DFT results

Task: estimate the r2SCAN result for tetragonal KSr2Nb3O10 (P4/mmm) (remark: without LO-TO splitting).
Answer: highest phonon wavenumber at q = 0 (without LO–TO splitting) 946 1/cm